Calculated properties

compound, space group, case, functional, remark, result
Si(111) with a monolayer of H (one on each outermost Si atom), -, "etch step (*Si)SiBr3 + HBr(g) → *SiH + SiBr4(g) (HBr breaking the last Si-Si back bond; once the site has reacted with 2 HBr), simulation box with 1.15 nm² in-plane area", RPBE//r2SCAN+rVV10, r2SCAN+rVV10 missed its lab check on barriers; may include the relief of strain in an etched pit, reverse barrier height measured from the adsorbed product state 2.63 eV
pristine bixbyite Y2O3(111) surface, -, "reaction YCl3(NH3)2* + 3 H* (on O) → Y vacancy holding 3 H + YCl3(NH3)2(g) at a top Y atom (originally bonded to 5 O), periodic surface cell, 1.94 nm² in area", r2SCAN+rVV10, not checked against measurements; a state may be metastable, E_des(etch product) 5.84 eV
initially adsorbate-free TiN(100) slab with H added at an areal density of 8.4 nm⁻², -, "recoil ejection of NH3 from the surface, NH3 recoiling as a unit along the outward normal, bound to the surface by 1 N–Ti bond, its N initially 0.65 Å below the uppermost atom, 0.71 nm² supercell at 0 K", r2SCAN+rVV10 on r2SCAN geometries, not checked against measurements, frozen-geometry removal energy E_rem of neutral NH3 1.67 eV
C, Fd-3m, "Al on C's site next to N on C's site, charge -1, Cs symmetry", PBEsol at r2SCAN's lattice, -, "interatomic distance d_N–C from the defect N, averaged over 2 adjacent C atoms 1.412 angstrom"